Calculated properties

CdNiFe4O8 (space group R3m) by r²SCAN+U → maximum local magnetic moment 3.96 Bohr magnetons, volume magnetization μ0M 0.89 T, magnetic energy difference ΔE = E_other − EFM (lowest-energy other order) -106 meV per magnetic atom
Ho₈Cr₇O₂₈(NO₄) (space group I222) by r²SCAN+U (remark: 4f moments left out) → maximum local magnetic moment 0.80 Bohr magnetons, volume magnetization μ0M 0.13 T, magnetic energy difference ΔE = E_other − EFM (lowest-energy other order) 4 meV per magnetic atom
La₁₅Cu₁₆SnO₄₈ (space group P1) by r²SCAN+U → maximum local magnetic moment 0.82 Bohr magnetons, volume magnetization μ0M 0.01 T
Fe3Ni13 (space group Im-3m) by DFT (r2SCAN) → maximum local magnetic moment 3.16 Bohr magnetons, volume magnetization μ0M 1.25 T, absolute DOS spin polarization at EF 61 %, magnetic energy difference ΔE = E_other − EFM (lowest-energy other order) 66 meV per magnetic atom